Simulation summary

RPBE//r2SCAN+rVV10 run on bare Ru(0001), reaction C7H18NSi* + H2 → SiMe3(NEt2) + H* at a full inhibitor layer of (diethylamino)trimethylsilane (bound by SiMe3(NEt2) → SiC7H18N* + ½ H2; 1.9 per nm²), 1.57 nm² cell (remark: r2SCAN+rVV10 missed its lab check on layers' densities and losses; other bonds change too) finished: reaction energy (from the separated reactants to the separated products) = -2.17 eV, desorption energy of the gaseous product = -1.57 eV
r2SCAN+rVV10 run on α-cristobalite SiO2(101) with 4.9 single silanols per nm², tricarbonyl(trimethylenemethane)ruthenium adsorbed, 1.63 nm² cell finished: change in the cell's dipole moment on adsorption (positive if its positive end points outward) = 0.29 e Å, zero-point correction to the adsorption energy = 0.02 eV, harmonic entropy of adsorption (250 °C, 1 bar) = -167 J/(mol K)
HSE06-D3(BJ)//r2SCAN+rVV10 run on amorphous HfO₂ with 6.7 OH/nm², reaction [C3H4F3S]* + HfCl4 → Cl* + [C3H4F3S]HfCl3 at a full inhibitor layer of CF3C2H4SH (bound by CF3C2H4SH + OH* → C3H4SF3* + H2O; 3.3 per nm²), simulation cell cross-section 1.19 nm² (remark: not checked against measurements; in the adsorbed product the ligand only bridges to the surface; one patch of a glass that a learned potential made) finished: reaction energy (from the separated reactants to the adsorbed products) = -1.28 eV
optB88-vdW//r2SCAN+rVV10 run on amorphous Al₂O₃ with 7.2 OH/nm², reaction C5H7O2* + H2O → Hacac + OH* at a full inhibitor layer of acetylacetone (enol) (bound by Hacac + OH* → C5H7O2* + H2O; 3.6 per nm²), simulation cell cross-section 1.11 nm² (remark: r2SCAN+rVV10 missed its lab check on layers' densities and losses; one patch of a glass that a learned potential made; the gaseous product is hardly bound there; the slab has a lower form) finished: reaction energy (from the separated reactants to the adsorbed products) = 0.34 eV
transition-state theory on optB88-vdW//r2SCAN+rVV10 run on amorphous WO3 with 4.1 OH per nm² (a model of tungsten's native oxide), carrying the product of O-H* + Ru(cymene)(chd) → O-Ru(chd)(cymene·H)*, reaction Ru(chd)(cymene·H)* + H2 → RuH(chd)* + cymene·H2 (with further changes of bonds), at a gas pressure of 10 Pa, in a 1.46 nm² simulation cell (remark: not checked against measurements; a lower path may exist; one patch of a glass that a learned potential made; other bonds change too) finished: log10 of the net rate per site in s⁻¹, ignoring competing reactions (150 °C) = -9.5, log10 of the net rate per site in s⁻¹, ignoring competing reactions (250 °C) = -6.3, log10 of the net rate per site in s⁻¹, ignoring competing reactions (350 °C) = -4.3, log10 of the net rate per site in s⁻¹, ignoring competing reactions (450 °C) = -3.1
HSE06-D3(BJ)//r2SCAN+rVV10 run on a-Si₃N₄ surface bearing 4.3 NH₂ groups and 4.3 NH groups per nm², reaction N-[C6H12BO2]* + Ru(EtCp)2 → N-Ru(EtCp)* + [C6H12BO2]EtCp (Ru(EtCp)2 = bis(ethylcyclopentadienyl)ruthenium) at a full inhibitor layer of pinacolborane (bound by HBpin + H* → BC6H12O2* + H2; 1.7 per nm²), simulation cell cross-section 1.16 nm² (remark: not checked against measurements; from a constrained structure, not a true saddle; its edge-sharing tetrahedra may be unusually reactive; one patch of a glass that a learned potential made; the slab has a lower form) finished: transition-state energy (relative to the separated reactants) = 5.70 eV, activation barrier (from the adsorbed state) = 6.48 eV
r2SCAN+rVV10 run on (0001) surface of wurtzite CoO bearing 5.7 bridging OH groups per square nanometre, representing cobalt native oxide, reaction O-H* + Hf(NMe2)4 → O-Hf(NMe2)3* + HNMe2 (Hf(NMe2)4 = tetrakis(dimethylamido)hafnium) at a full inhibitor layer of (dimethylamino)trimethylsilane (bound by SiMe3(NMe2) + H* → SiC3H9* + C2H7N; 2.8 per nm²), less one molecule per cell,, simulation cell cross-section 1.40 nm² finished: Bader charge of the reacting Hf atom at the transition state = 2.51 e, Bader charge of the reacting N atom at the transition state = -1.20 e
transition-state theory on r2SCAN+rVV10 run on hydrogen-terminated 4H-SiC(0001) surface with one H bonded to each topmost Si, reaction Si-H* + MoCl5 → Si-Cl* + MoHCl4, at a gas pressure of 10 Pa, in a 0.98 nm² simulation cell (remark: this method missed its lab check on sticking probabilities; on the hexagonally stacked one of this polytype's two terraces) finished: Arrhenius activation energy of the reaction from the adsorbed state (250 °C) = 1.42 eV, log10 of the prefactor of the reaction from the adsorbed state in s⁻¹ (250 °C) = 11.8, log10 of the rate constant of the reaction from the adsorbed state in s⁻¹ (250 °C) = -1.9, log10 of the reverse rate constant in s⁻¹ (250 °C) = -5.4, log10 of the reaction probability per collision (250 °C) = -16.0
transition-state theory on r2SCAN+rVV10 run on clean (110) surface of molybdenum, bis(cyclopentadienyl)cobalt adsorbed, simulation cell cross-section 1.12 nm² (remark: crowded by its periodic images; the adsorbed molecule has a nearly broken bond) finished: Arrhenius activation energy of molecular desorption (250 °C) = 4.52 eV, log10 of the prefactor of molecular desorption in s⁻¹ (250 °C) = 20.2, log10 of the rate constant of molecular desorption in s⁻¹ (150 °C) = -33.7, log10 of the rate constant of molecular desorption in s⁻¹ (250 °C) = -23.4, log10 of the rate constant of molecular desorption in s⁻¹ (350 °C) = -16.4, log10 of the rate constant of molecular desorption in s⁻¹ (450 °C) = -11.4
optB88-vdW//r2SCAN+rVV10 run on Si₀.₅Ge₀.₅(100) with Si–Ge dimers each carrying OH on the Si and H on the Ge, the OH alternating sides along the row, reaction Ge-H* + MoO2Cl2 → Ge-(MoO2Cl2·H)*, simulation cell cross-section 1.22 nm² (remark: not checked against measurements; one random arrangement of the alloy) finished: reaction energy (from the separated reactants to the adsorbed products) = -0.68 eV
optB88-vdW//r2SCAN+rVV10 run on pristine TiN(100), reaction MoCl5 → MoCl4* + Cl* at a full inhibitor layer of p-toluidine (bound by toluidine → C7H8N* + ½ H2; 5.6 per nm²), simulation cell cross-section 1.78 nm² (remark: not checked against measurements; the top may be a constrained point on the way into the layer) finished: transition-state energy (relative to the separated reactants) = 6.06 eV, shift of the transition-state energy by the inhibitor (inhibited less uninhibited surface, each at its best site) = 11.13 eV
rev-vdW-DF2//r2SCAN+rVV10 run on clean (110) surface of tungsten, H2O adsorbed on a full inhibitor layer of ethanethiol (bound by EtSH → C2H5S* + ½ H2; 6.1 per nm²), simulation cell cross-section 1.48 nm² (remark: r2SCAN+rVV10 missed its lab check on layers' densities and losses) finished: molecular adsorption energy (negative if bound) = -0.11 eV
transition-state theory on rev-vdW-DF2//r2SCAN+rVV10 run on hydroxylated wurtzite ZnO(0001), with 5.6 bridging OH per nm², MoF6 adsorbed, 1.08 nm² cell, gas at 10 Pa (remark: not checked against measurements; includes a rearrangement of the surface; the polar slab has an unscreened field) finished: log10 of the equilibrium fractional coverage by the intact molecule, ignoring reactions (250 °C) = 0.0
RPBE//r2SCAN+rVV10 run on bare Cu(111), reaction 2 PC8H18O3* → PC8H18O2* + PC8H17O3* + HO* at a full inhibitor layer of octylphosphonic acid (bound by OctPO3H2 → PC8H18O3* + ½ H2; 5.4 per nm²), 1.48 nm² cell (remark: r2SCAN+rVV10 missed its lab check on layers' densities and losses; other bonds change too; the products may lie far above their lowest places) finished: reaction energy (to the adsorbed products) = 2.89 eV
rev-vdW-DF2//r2SCAN+rVV10 run on hexagonal-phase La₂O₃(0001) hydroxylated to 10.0 OH groups/nm², HfCl4 adsorbed on a full inhibitor layer of aniline (bound by aniline + OH* → C6H6N* + H2O; 3.3 per nm²), less one molecule per cell,, simulation cell cross-section 1.20 nm² (remark: not checked against measurements; the slab has a lower form; the surface has many forms, and lower ones may exist) finished: molecular adsorption energy (negative if bound) = -1.47 eV
transition-state theory on optB88-vdW//r2SCAN+rVV10 run on model Ru native oxide: disordered RuO₂ overlayer on Ru(0001), 3.8 OH per nm², reaction [C4H9S]* + Ru(EtCp)2 → EtCp* + [C4H9S]Ru(EtCp) (Ru(EtCp)2 = bis(ethylcyclopentadienyl)ruthenium) at a full inhibitor layer of butanethiol (bound by BuSH + OH* → C4H9S* + H2O; 3.8 per nm²), at a gas pressure of 10 Pa, in a 1.57 nm² simulation cell (remark: not checked against measurements; its electronic state is in doubt; no saddle was found; one patch of a glass that a learned potential made; the products lie above the transition state; with estimated vibrations) finished: log10 of the reaction probability per collision (250 °C) = -31.4